Calculated properties

compound	space group	method	result
monoclinic Ag₂Au₃Sn₂	C2/m, no. 12	DFT (r2SCAN)	N(EF) 0.33 per eV per atom
triclinic MnTi₅(PO₄)₆	P1, no. 1	r2SCAN+U	closest P–O contact distance 1.49 Å; closest Ti–O contact distance 1.86 Å; closest Mn–O contact distance 2.03 Å
TaFeCoPt	Pmmm	DFT (r2SCAN)	net spin moment 0.48 μ_B/atom
rhombohedral Sc₂SbTe	R3m, no. 160	r2SCAN+rVV10	plasma frequency ωp 2.80 eV; rms band velocity at the Fermi level 3.12 ×10⁵ m/s; interconnect figure of merit ρλ 20.9 ×10⁻¹⁶ Ω m²; minimum unscreened plasma frequency 1.72 eV; max. plasma freq. 3.21 eV; best-axis ρλ 16.4 ×10⁻¹⁶ Ω m²
orthorhombic La₅Ir₂Ag₂	Cmce, no. 64	DFT (r2SCAN)	N(EF) 1.05 per eV per atom
Ca2YHfSb4	P2/m	r2SCAN+rVV10	spectral position of the reflectivity minimum 460 nm; reflectance at the dip minimum 27 %
monoclinic LiGdP₄O₁₂	C2/c, no. 15	DFT (r2SCAN)	electric field gradient (EFG) Vzz at lithium nuclei -0.152 ×10²¹ V/m²; Li-site field-gradient asymmetry parameter 0.32; size of the Li NMR quadrupolar coupling CQ 0.147 MHz; Li NQR frequency ν_NQR (highest line) 0.075 MHz; electric field gradient (EFG) Vzz at gadolinium nuclei -6.32 ×10²¹ V/m²; Gd-site field-gradient asymmetry parameter 0.82
hexagonal YIrAs	P-62m, no. 189	DFT (r2SCAN)	imaginary part of the interband dielectric function at 0.5 eV 30; imaginary part of the interband dielectric function at 0.75 eV 36; imaginary part of the interband dielectric function at 1 eV 27; imaginary part of the interband dielectric function at 1.25 eV 16; imaginary part of the interband dielectric function at 1.5 eV 19; imaginary part of the interband dielectric function at 2 eV 16
monoclinic HgBrF₅	C2/c, no. 15	r2SCAN+rVV10	electron effective mass at 11° from the c axis 0.57 m_0; CB effective mass me* at 11° from the a* direction 2.5 m_0; electron effective mass along the b axis 5.9 m_0
tetragonal LaNiGa₃	I4mm, no. 107	DFT (r2SCAN)	K0 92 GPa
rhombohedral Sr₃US₆	R-3c, no. 167	r2SCAN+rVV10	average QTAIM charge of Sr 1.56 e; average QTAIM charge of U 2.15 e; average QTAIM charge of S -1.14 e
cubic IrPtGe	F-43m, no. 216	DFT (r2SCAN)	imaginary part of the interband dielectric function at 0.5 eV 19; imaginary part of the interband dielectric function at 0.75 eV 15; imaginary part of the interband dielectric function at 1 eV 17; imaginary part of the interband dielectric function at 1.25 eV 17; imaginary part of the interband dielectric function at 1.5 eV 17; imaginary part of the interband dielectric function at 2 eV 19
triclinic TlCuCoCl₅	P1, no. 1	r2SCAN+U+rVV10	electron DOS effective mass 12 m_0; effective conduction band density of states (300 K) 1.1e+21 cm⁻³; splitting between the lowest CB and the next like-spin CB 0.29 eV; mh* 5.7 m_0; hole DOS effective mass 5.2 m_0; 300 K effective density of valence-band states NV 3e+20 cm⁻³
tetragonal La₂IrInC	P4/mmm, no. 123	DFT (r2SCAN)	imaginary part of the interband dielectric function at 3 eV 8.6; imaginary part of the interband dielectric function at 5 eV 6.0
tetragonal K₂YbMgP₂	P-4m2, no. 115	r2SCAN+rVV10	formation energy -0.90 eV atom⁻¹
Sc2ZrIr9	P4/mmm	DFT (r2SCAN)	imaginary part of the interband dielectric function at 0.5 eV 47; imaginary part of the interband dielectric function at 0.75 eV 52; imaginary part of the interband dielectric function at 1 eV 64; imaginary part of the interband dielectric function at 1.25 eV 53; imaginary part of the interband dielectric function at 1.5 eV 28; imaginary part of the interband dielectric function at 2 eV 27